With DFT-r2SCAN, we obtain for a crystalline Hf3TiC4/a-ZrO2 gate stack (remark: a learned potential made the glass) a work function Φ of the detached electrode of 3.974 eV and a work of separation W_sep without relaxation of 2.221 J/m2.

Calculations on In(101) in contact with tetragonal zirconia-type ZrO2(101) with r2SCAN+rVV10 with HSE06 band edges yield an n-SBH of 1.19 eV.

Calculations on tetragonal InGaP2(001) [zincblende (100)]/chalcopyrite MgGeP2(001) with DFT-HSE06 (remark: not checked against measurements) yield a valence band offset (InGaP2 relative to MgGeP2) of 0.25 eV and a conduction band offset (InGaP2 relative to MgGeP2) of -0.03 eV.

With DFT-r2SCAN, we obtain for Pd2Si on 6H-SiC(000-1) an interfacial energy σ of 1.84 J/m2.

With r2SCAN+rVV10 with HSE06 band edges, we obtain for WTeS on HfSeS (remark: this method failed a lab check: barrier for holes) a valence band offset (HfSeS relative to WTeS) of -0.102 eV.

With DFT-r2SCAN, we obtain for substitutional As on Ge or Si sites at the Si0.5Ge0.5/Si(110) interface (1.19×10¹⁴ cm⁻²) (remark: the alloy is an ordered stand-in) a dopant segregation energy (interface minus Si bulk) of 0.01 eV, an energy of segregation to the interface from within Si0.5Ge0.5 of -0.02 eV and a relative solute energy in bulk Si0.5Ge0.5 (solute in bulk Si taken as zero) of 0.02 eV.

With r2SCAN+rVV10, we obtain for the L12 VRh3(110)/cubic SiGe(110) interface (remark: this method failed a lab check: work of separation) a work of separation W_sep of 5.02 J/m2.

With r2SCAN with HSE06 band edges, we obtain for the RhGe/AlGaAs2(110) interface (remark: this method failed a lab check: a barrier's change between two contacts on one III–V crystal; this method failed a lab check: a barrier's change between two nitrides or other such compounds on Si or Ge) an n-SBH of 0.84 eV and a p-SBH of 0.90 eV.